First-principles data

CuZn6Be6SnS14 [P1]
functional: r2SCANh
computed band gap including spin-orbit coupling: 1.31 eV
volumetric mass density: 3.62 g/cm³
energy above the lowest-energy combination of other phases: 90 meV per atom

CsCu3Co4Mn2O12 [P-1]
functional: r2SCAN+U
shear modulus μ: 39 GPa
E: 103 GPa

ruthenium rhodium silicide Ru15RhSi16 [Fm-3m]
functional: DFT-r2SCAN
shear modulus μ: 131 GPa
E: 341 GPa

Ag15B16AtO32 [P1]
functional: r2SCANh
computed VBM–CBM gap: 2.55 eV

gallium vanadium iodide GaVI3 [Cmcm]
functional: r2SCAN+rVV10
volume: 31.7 A^3/atom

KAuF6 [R-3]
functional: DFT-HSE06
computed minimum direct energy gap: 4.44 eV
computed band gap including spin-orbit coupling: 4.41 eV

HfNi2Pt intermetallic [P4/mmm], v_Ni^{×} defect, Ni-rich regime
functional: DFT-r2SCAN
energy of formation: 1.63 eV

Sc4Zr3Ta4C8 [C2/m]
functional: the RPA on the rivals' mixture (on r2SCAN's orbitals)
energy above the mixture of competing phases (RPA): 102 meV per atom

cesium silver arsenide Cs2AgAs [Cmcm]
functional: r2SCAN+rVV10
volumetric mass density: 5.24 g/cm³
E_coh: 2.44 eV atom⁻¹

Cs2Na3Sc15In12Te32 [R-3m]
functional: r2SCAN+rVV10
volume: 30.7 A^3/atom

platinum germanide Pt11Ge6 [Imm2], (101)-oriented surface
functional: DFT-r2SCAN
specific surface energy: 1.14 J m-2

NaTl intermetallic [P4/mmm]
functional: DFT-r2SCAN
formation energy per atom: -0.12 eV atom⁻¹
measured: NaTl (B32, Fd-3m): formation enthalpy -37.6 kJ/mol

calcium cerium titanium nitride CaCeTiN3 [C2/c]
functional: DFT-r2SCAN
net magnetic moment μ: 0.17 Bohr magnetons per atom

mercury iron oxide HgFe2O4 [Fd-3m]
functional: r2SCAN+U
shear modulus μ: 44 GPa
E: 121 GPa

lead bismuth titanium oxide Pb17BiTi6O36 [Cm]
functional: DFT-HSE06
computed VBM–CBM gap: 1.56 eV

Co4P3S [Pm], (101)-oriented surface
functional: r2SCAN+rVV10
specific surface energy: 1.25 J m-2

FeRh3 intermetallic [Pm-3m]
functional: DFT-r2SCAN
net magnetic moment μ: 0.00 Bohr magnetons per atom

sodium nickel platinum silicide NaNiPtSi3 [P-3m1], (0001)-oriented surface, non-spin-polarized
functional: r2SCAN+rVV10
workfunction: 2.79 eV

Ti9Cd2Tl2Al2C5 [R3m]
functional: DFT-r2SCAN
net magnetic moment μ: 0.00 Bohr magnetons per atom

neodymium copper nickel oxide NdCu3Ni4O12 [Im-3]
functional: DFT-r2SCAN
formation energy per atom: -1.29 eV atom⁻¹

niobium cobalt germanide Nb13Co11Ge12 [Pm], compare: mixture
functional: PBEsol against the same mixture relaxed again
formation energy with respect to competing phases (PBEsol): 73 meV per atom

Ti8W3N12 [C2/m]
functional: DFT-r2SCAN
compression modulus: 285 GPa

La3O4(NO3) [P-1]
functional: DFT-r2SCAN
net magnetic moment μ: 0.00 Bohr magnetons per atom

TaFe4Al2 intermetallic [R-3m]
functional: DFT-r2SCAN
net magnetic moment μ: 0.00 Bohr magnetons per atom